Calculated properties

Q: What does HSE06 give for sodium copper indium selenide (NaCuIn<sub>2</sub>Se<sub>4</sub>) [I-42m, tetragonal]?
A: The calculated smallest direct gap is 1.077 eV.

Q: What does HSEsol give for intermetallic Sc<sub>2</sub>Rh<sub>4</sub>TlAl [P4/mmm, tetragonal] (remark: without LO-TO splitting)?
A: The top optical phonon is 345 cm-1.